DFT results

At the rev-vdW-DF2 level, the band of the O-H stretch of OH bonded to Ru and Si (one mode per cell) at the reacting site after the step O-Ru(C5H5)* + HCOOH → O-Ru(O2CH)* + CpH (earlier: RuCp2 binds at O-H and loses Cp as CpH) on α-cristobalite SiO2(101) surface with 4.9 single silanol groups per nm² (1.6 nm² cell) (remark: such values missed their lab check in r2SCAN+rVV10; the product may have lower forms) shows a ν̃_harm of 3640 cm^-1.